DFT results

| Crystal | Case | Functional | Remark | Rise of the departing fragment (at 494.31 fs) [Å] | Rise of the departing fragment (at 556.88 fs) [Å] |
|---|---|---|---|---|---|
| a-HfO$_{2}$ with 6.7 OH per nm², modified by swapping OH for Cl at 3.3 per nm² | recoil ejection of Hf from the surface, kick along the outward normal to the Hf atom, which has 5 Hf-O and 2 Hf-Cl bonds to the surface and lies 3.39 Å below the highest atom, 1.19 nm² cell at 0 K, one trajectory after a recoil of 15.57 eV, the departing fragment being the kicked atoms with any ligands that hung on them, less any that have broken away | r2SCAN molecular dynamics | may be off, as the trajectory didn't conserve energy well; a learned potential made the glass | 6.50 | 7.01 |